DFT results

amorphous Ga-Zn-O with Ga:Zn = 1:2, O atom (neighbours Ga at 1.83 Å (which has 4 O), Zn at 2.03 Å (4 O), Zn at 2.03 Å (4 O), Zn at 2.11 Å (5 O)), quenched structure 3, no defects by LAK ΔSCF on r²SCAN geometries (remark: not checked against measurements; a learned potential made the glass) => XPS chemical shift ΔE_b of the O 1s level relative to its mean in the defect-free film 0.22 eV
Ru substituting for Ti at the coincidence interface of C54 TiSi2(001) with Ru(0001), solute areal density 1/(0.79 nm²), lattice-matched with 1:3 surface cells at a relative rotation of 29.9°, Ru lattice strained 2% and 1.4%, lattice parameters ordered a < b < c by r2SCAN (remark: not checked against measurements; an idealized interface, with no sites tried inside the Ru; the conductor would break within itself first) => FS segregation energy from bulk TiSi₂ substitution to the Ru fracture surface (negative = bound) 2.43 eV
AlCl3 adsorbed on Al-terminated RuAl(100) precovered with 1.9 dmbd per nm², 1.61 nm² cell, dmbd: 2,3-dimethylbutadiene by RPBE//rev-vdW-DF2 (remark: the same calculation in rev-vdW-DF2 missed its lab check on clean surfaces) => ΔE_ads (negative for stable adsorption) -1.14 eV
β-carborundum, C-C pair (C_Si–C_Si), 3C, q = +1, Cs symmetry by HSE06 at r²SCAN's lattice => average distance of 3 C neighbors from the defect's C having the shorter nearest-neighbor C distance 1.529 Å, 4th-shortest C-C bond length at the defect 1.570 Å